Calculated properties

r2SCAN meta-GGA gives a pair made of substitutional Al on the Ga site and Li in an interstitial position in wurtzite gallium nitride (in the q = +1 charge state) (remark: such values missed their lab check) an initial-state N 1s binding-energy shift from the perfect crystal (one atom 0.1 Å from the defect's centre) of 0.46 eV, an initial-state N 1s binding-energy shift from the perfect crystal (mean over 2 atoms 3.1 Å from the defect's centre, the 3rd highest in value of 3 sorts there) of 0.12 eV, an initial-state N 1s binding-energy shift from the perfect crystal (mean over 2 atoms 3.1 Å from the defect's centre, the 2nd highest in value of 3 sorts there) of 0.54 eV, an initial-state N 1s binding-energy shift from the perfect crystal (one atom 3.1 Å from the defect's centre, the highest in value of 3 sorts there) of 0.61 eV, an initial-state N 1s binding-energy shift from the perfect crystal (one atom 3.2 Å from the defect's centre, the lower in value of 2 sorts there) of 0.11 eV and an initial-state N 1s binding-energy shift from the perfect crystal (one atom 3.2 Å from the defect's centre, the higher in value of 2 sorts there) of 0.61 eV.
r2SCAN on HSE06 geometries gives substitutional Pd on the Ti site in antiferrodistortive strontium titanate (charge -2, spin 1, about Ci symmetry, nucleus: Ti with 6 O at 1.80 to 2.02 Å, 3.89 Å from the atom with the most spin, mean of 2 alike) (remark: some of the distortion may be the host's own) a net spin on the atom (in its Voronoi cell) of 0.030 electrons.
r2SCAN molecular dynamics gives the recoil ejection of Mo from the surface of monolayer of MoS2, with one top S in 16 missing (kick along the outward normal to the Mo atom, which has 6 Mo-S bonds to the surface and lies 1.55 Å below the highest atom, 1.40 nm² cell at 0 K) (remark: not checked against measurements; it probably has to squeeze past another atom) a threshold recoil energy of 22.3 eV and a ratio of the threshold recoil energy to the frozen-atom removal energy of 1.64.
r2SCAN+rVV10 predicts that the band of the Al-Cl stretch of Cl bonded to Al and Mo (the higher in wavenumber of 2 such; 2 modes per cell) at the reacting site after the step MoCl4* → MoCl3* + Cl* (earlier: MoCl5 dissociates at its bond to Cl) on bare Al(111) (1.1 nm² cell) (remark: such values missed their lab check in r2SCAN+rVV10; the product may have lower forms) has a harmonic wavenumber of the band's lowest mode of 421 cm-1 and a harmonic wavenumber of the band's highest mode of 452 cm-1.
ωB97M-V//r2SCAN+rVV10 predicts that MoCl<sub>5</sub>/chlorinated rutile-TiO<sub>2</sub>(110) (Cl_t 2.6 nm⁻², Cl_br 2.6 nm⁻²) (associative (non-dissociative) adsorption at 0.87 nm⁻²) (remark: not checked against measurements; depends on the slab's thickness) has an adsorption energy (negative if bound) of -1.13 eV.
r2SCAN on r2SCAN+rVV10 geometries gives the reaction Ge-Se + HBr → Ge-Br + H-Se of one molecule with one Ge-Se bond in amorphous phase of GeSe<sub>2</sub> (one scissile bond of 2.39 Å selected for a low-lying transition state, with 4 Se around the target Ge and 2 Ge around the leaving Se, whose other bond is at 103° to it) (remark: barely checked against measurements; a learned potential made the glass; probably about 0.2 eV too low, to judge by coupled cluster on molecules; the highest of 3 saddles; a higher saddle may lie on the way; counted from a lower form of the glass) a transition-state energy (relative to the free gas and the empty glass) of 0.49 eV.
PBE0-D3(BJ)//ωB97X-D3(BJ) gives the gas-phase reaction between WBr5 and GeH2 yielding the insertion product W(GeH2Br)Br4 (remark: the same calculation in ωB97M-V missed its lab check on transition metals' reaction enthalpies; strong spin-orbit coupling is left out; the bond is only partly broken in the product) a reaction enthalpy at 298 K of -211.6 kJ/mol.
rev-vdW-DF2 gives the band of the antisymmetric deformation of CH3 bonded to Si (6 modes per cell) at the reacting site after the step N-H* + SiMe3(NMe2) → N-SiMe3* + HNMe2 on β-Si<sub>3</sub>N<sub>4</sub>(10-10) with NH<sub>2</sub> and NH coverages of 4.5 and 4.5 nm⁻² (lateral cell size 1.3 nm²) (remark: not checked against measurements; the product may have lower forms) an infrared intensity (per cell, field normal to the surface) of 5.5 km/mol.
HSE06 on r2SCAN geometries gives AlN (P63mc) with Te on 6.25% of the N sites (3.0×10²¹ cm⁻³) (periodic array of neutral dopants, at the undoped r2SCAN lattice, no spin-orbit coupling) (remark: not checked against measurements) a calculated band gap of the undoped host of 5.584 eV.
GGA-PBEsol predicts that the band of the bend of OH bonded to Hf (2 modes per cell) at the reacting site before the step Hf-O-H* + Ti(OMe)4 → Hf-O-Ti(OMe)3* + MeOH (earlier: HfCl4 binds at O-H and loses Cl as HCl, then H2O replaces the grafted group's Cl with OH, releasing HCl (three times)) on α-cristobalite SiO2(101) with 4.9 single silanols per nm² (1.6 nm² cell) (remark: not checked against measurements; less sure, as it couples to atoms that were held) has an infrared intensity (per cell, field normal to the surface) of 3.7 km/mol.
r2SCAN meta-GGA gives an In atom (bonded to 5 O; 3.80 Å from the defect) at an O vacancy (charge +2; the missing O was bonded to 2 In and 2 Ga; nearest metals Ga at 2.3 Å, In at 2.4 Å, Ga at 2.4 Å, In at 2.4 Å and Ga at 3.3 Å) in amorphous In-Ga oxide (In:Ga = 1:2) (remark: such values missed their lab check, which had only other elements; a learned potential made the glass) a quadrupole coupling C_Q of ¹¹⁵In of -78 MHz and a field-gradient asymmetry η of 0.61.
binary-encounter-Bethe (BEB) theory on Hartree-Fock orbitals with an ωB97M-V threshold gives gaseous MoCl5(thf) (name: pentachloro(tetrahydrofuran)molybdenum) (remark: not checked against measurements; its ionization threshold is unsure) a peak total electron-impact ionization cross section of 29.6 Å² and an electron energy at the peak of the ionization cross section of 76 eV.